First-principles data

formula, symmetry, case, method, remark, result
cubic TaC, "Fm-3m, No. 225", "Na at the Ta position (Na_Ta), chemical potentials bounded by the elemental phases or spontaneous vacancy formation, competing compounds not considered", DFT-r2SCAN, not checked against measurements, heat of solution of bulk sodium at the Ta-rich limit 1.95 eV; heat of solution of bulk sodium at the C-rich limit 1.32 eV
cubic NbC, "Fm-3m, No. 225", Li in an interstitial position (Li_i), DFT-r2SCAN, not checked against measurements, "dissolution energy of Li, referenced to bulk Li 3.79 eV"
hexagonal Ta2AlC, "P6_3/mmc, No. 194", Au at the C position (Au_C), PBEsol on r²SCAN geometries, not checked against measurements, solution energy of Au relative to bulk Au and diamond 8.17 eV
tetragonal Ti2CN, "I4_1/amd, No. 141", "one F atom captured by the C monovacancy, F with 6 Ti neighbours, one N atom relocated onto the C sublattice, energy includes vacancy creation, F sourced from HF with H2 evolved, removed C to its pure element", DFT-r2SCAN, not checked against measurements, solution energy without ZPE correction 0.06 eV; solution energy E_sol including zero-point energy 0.00 eV